Simulation summary

Task: estimate the r2SCAN result for CaAu2Si2 in I4/mmm, no. 139.
Answer: visible light transmittance of a film 10 nm thick 35 %, Q_LSP (−ε′/ε″) at 633 nm 0.00, reflectance at 633 nm 41 % and polarization contrast in reflectance at 633 nm 19 points

Q: What does HSE06 give for MgTi4O9 in P-1, no. 2?
A: The mean atomic volume is 10.3 A^3/atom.

Task: estimate the r2SCAN result for In2PS in P4/mmm.
Answer: net spin moment 0.00 μB/atom

Task: estimate the a model fitted to full electron-phonon transport (PBEsol, on bands fitted to HSE06's, with spin-orbit coupling) result for HgCd2BeTe4 in Pmm2, no. 25 (carriers: holes).
Answer: peak directionally averaged thermoelectric power factor for holes, predicted by a model fit to full matrix elements 8.0 μW/(cm K²)

Measurements on TlInSe2 (TlSe type, I4/mcm) find a smallest direct gap of 1.36 eV (single crystal, forbidden direct transition fit, optical absorption). Measurements on TlInSe2 (tetragonal, I4/mcm) find a density of 7.18 g/cm³ (single crystal, 293 K).
Q: What does HSE06+D3 give for TlInSe2 in R3m?
A: The calculated minimum direct band gap is 1.27 eV and the D_calc is 7.71 g/cm³.

Task: estimate the the Boltzmann equation for a metal (on r²SCAN's electron-phonon coupling, with PBEsol's spin-orbit correction) result for ordered TaW0.5Mo1.5 in Amm2, no. 38.
Answer: electron λ_mfp(300 K) 23.8 nm, resistivity due to phonon scattering at room temperature, calculated with the r2SCAN functional and any correction for spin-orbit interaction 4.68 uOhm cm, r2SCAN resistivity of a square wire of width 8 nm at room temperature, including any spin-orbit correction 14.7 uOhm cm, τ_Drude (300 K, r2SCAN, SOC-corrected where applicable) 26.1 fs, r2SCAN electrical resistivity anisotropy ratio (max/min, including any SOC correction) 1.44 and electrical resistivity due to phonon scattering at room temperature in the direction of highest conductivity (r²SCAN plus any spin-orbit coupling correction) 4.13 uOhm cm

Task: estimate the HSE06, on the structure from r²SCANh, of the electrons alone, at long wavelengths result for Ru2SiO4 in Fd-3m.
Answer: index of refraction calculated with HSE06 2.287 and HSE06 birefringence 0.000

Q: What does r2SCAN give for Cs4CdGa12Sb6P4 in R-3, no. 148?
A: The BTE-calculated LTC along the a axis at room temperature using r2SCAN is 1.45 W/m·K, the lattice thermal cond. κ_latt ∥ b (T = 300 K, r2SCAN, Boltzmann eq.) is 1.45 W/m·K, the c-axis phonon thermal conductivity κph at room temperature (Boltzmann transport equation, r²SCAN meta-GGA) is 1.45 W/m·K, the phonon mean-free-path at a normalised accumulated thermal conductivity of 0.5 at room temperature (Peierls–Boltzmann equation, r²SCAN) is 77.5 nm, the direction-averaged phonon thermal conductivity of the isotopically pure crystal at room temperature from the Boltzmann transport equation with r2SCAN is 1.45 W/m·K and the τ_4ph⁻¹/τ_tot⁻¹ for heat-carrying modes (r2SCAN-BTE, T = 300 K) is 6.1 %.

Task: estimate the Boltzmann equation in PET-MAD, on a structure that the potential relaxed and DFT didn't result for Tl2AgGa3Al4S12 in P21, no. 4 (temperature: 300).
Answer: relative coherence contribution to the lattice thermal conductivity at room temperature (BTE, machine-learned potential) 49.43 %, proportion of heat-carrying phonon scattering due to 4-phonon interactions at room temperature (Peierls-Boltzmann equation, machine-learning force field) 10.6 %, thermal-conductivity-weighted median phonon mean free path at room temperature from the BTE with a machine-learning interatomic potential 1.7 nm, lattice contribution to the a-axis thermal conductivity at room temperature (MLFF + BTE) 0.35 W/m·K, lattice thermal conductivity κb at room temperature from BTE calculations with an ML potential 0.51 W/m·K and c-axis lattice thermal conductivity at room temperature from the Boltzmann transport equation with a machine-learned potential 0.40 W/m·K

Q: What does HSEsol give for Sn17Ge2 in P1, no. 1?
A: The calculated E_gap is 0.19 eV.

Q: What does r2SCAN give for TiGeO4 in P2/c?
A: The net spin moment is 0.00 μB/atom.

Task: estimate the r2SCAN result for MnAlB in Cmcm, no. 63.
Answer: D_calc 4.89 g/cm³, energy relative to competing phases 32 meV/atom, atomisation energy per atom 4.64 eV/atom and DOS at the Fermi level 0.26 per eV per atom

Task: estimate the r²SCAN+rVV10 result for MgAl38SiSb40 in P-42m, no. 111.
Answer: mean atomic volume 29.3 A^3/atom

Task: estimate the r2SCAN result for Sr3Nb3Mo4Se14F3 in P-6, no. 174.
Answer: E_form -1.53 eV/atom

Q: What does r²SCAN+U give for Mg6Ni5O12 in P31, no. 144?
A: The mean atomic volume is 9.4 A^3/atom.

Q: What does r²SCAN+rVV10 give for YPdGe2 in Cmcm?
A: The E_form is -0.78 eV/atom.

Q: What does r²SCAN+rVV10, from the optical spectrum give for Ta4As3 in C2/m, no. 12?
A: The Drude plasma frequency is 2.59 eV.

Q: What does r²SCAN+rVV10 give for a SiP4SeCl2(001) slab in P-1, no. 2?
A: The surface energy per unit area is 0.09 J m-2.

Q: What does AMSET without the carriers' screening of phonons (r²SCAN's bands fitted to HSE06's, with spin-orbit coupling) give for PdAsSe in Pbcn, no. 60 (temperature: 600, bands: hse06, carriers: electrons, doping: 19)?
A: The Fröhlich scattering rate for electrons in the pristine material at 600 K is 25.0 per ps and the Seebeck coefficient calculated with AMSET at 600 K and an electron concentration of 10¹⁹ cm⁻³ is -426 uV/K.

Q: What does G0W0@r²SCAN give for BaSrSi in Pnma, no. 62 (start: r²SCAN)?
A: The minimum direct band gap Eg (G0W0 on r2SCAN) is 0.37 eV and the energy difference between the lowest direct and fundamental quasiparticle gaps (G₀W₀, r²SCAN starting point) is 0.00 eV.

Task: estimate the r²SCAN+U result for CdFe2F6 in P42/mnm, no. 136.
Answer: E_form -2.50 eV/atom

Q: What does r2SCAN give for Mg2ZnF6 in Cmmm, no. 65?
A: The calculated E_gap is 5.49 eV.

Q: What does r2SCAN give for Sn2Sb in R-3m?
A: The compression modulus is 34 GPa.

Q: What does a fit to the RPA's screening (on r²SCAN's bands) give for In3AlN4 in Cm?
A: The inverse range of the dielectric screening is 1.34 Å⁻¹.

Q: What does r²SCAN+rVV10 give for InSb2Se4Cl in C2/m, no. 12?
A: The D_calc is 5.66 g/cm³, the energy relative to competing phases is 35 meV/atom and the atomisation energy per atom is 3.08 eV/atom.

Task: estimate the HSE06+D3 result for PtSe2 in R-3m, no. 166.
Answer: total (electronic + ionic) dielectric constant 15.0

Q: What does Boltzmann equation in PET-MAD, on a structure that the potential relaxed and DFT didn't give for Be2PdS3 in P42/mmc, no. 131 (temperature: 300)?
A: The direction-averaged lattice thermal conductivity at room temperature from the phonon BTE with a machine-learning interatomic potential is 44.56 W/m·K, the lattice thermal conductivity along the most conductive direction at room temperature from the Boltzmann transport equation with a machine-learned potential is 58.75 W/m·K, the MLIP-BTE phonon thermal conductivity at room temperature, minimised over all directions is 16.17 W/m·K, the ratio of largest to smallest principal lattice thermal conductivity at room temperature from the phonon Boltzmann equation with a machine-learnt potential is 3.63, the Tr(κL)/3 of the isotope-pure crystal at room temperature from the phonon Boltzmann equation with an ML interatomic potential is 48.24 W/m·K and the mode-averaged relative phonon linewidth ⟨Γ/ω⟩ (MLFF + BTE, 300 K) is 0.39 %.

Q: What does r²SCAN+rVV10 give for Tl2MgGeSe4 in C2/c, no. 15?
A: The calculated E_gap is 1.06 eV.

Q: What does HSE06 give for Ca6BiSbN2 in Fm-3m?
A: The calculated E_gap is 1.06 eV.

Q: What does r2SCAN give for Y2N in R-3m, no. 166?
A: The r2SCAN resistivity of a square wire of width 8 nm at room temperature, including any spin-orbit correction is 47.5 uOhm cm, the τ_Drude(300 K) is 9.1 fs, the phonon contribution to the resistivity at 77 K from Ziman's formula with the r2SCAN functional and any spin-orbit coupling (SOC) correction is 5.28 uOhm cm, the ħω_p (r²SCAN) is 3.43 eV, the relative increase in electron-phonon resistivity with temperature at room temperature in r²SCAN (spin-orbit correction included, if any) is 0.393 % per K and the r2SCAN electrical resistivity anisotropy ratio (max/min, including any SOC correction) is 3.52.

Task: estimate the r2SCAN result for a Ca3Pr5Zn4(001) slab in P4/mmm, no. 123.
Answer: surface energy per unit area 0.51 J m-2

Q: What does PBEsol give for TaNiB2 in C2/m, no. 12?
A: The E_form is -0.68 eV/atom.